DFT results

When an O vacancy with added N near the interface of orthorhombic Hf0.5Zr0.5O2(100) on amorphous SiO2 (at a depth of 0.7 Å in orthorhombic Hf0.5Zr0.5O2, measured from interface 1) is calculated with DFT-r2SCAN (remark: one site in one model; a metastable level in HSE06; includes a wider rearrangement of the stack; the same calculation in HSE06 missed its lab check), the transition level above valence band of orthorhombic Hf0.5Zr0.5O2 (+3/+2) is 1.60 eV, the transition level above valence band of orthorhombic Hf0.5Zr0.5O2 (+2/+1) is 1.58 eV and the transition level above valence band of orthorhombic Hf0.5Zr0.5O2 (+1/0) is 1.96 eV.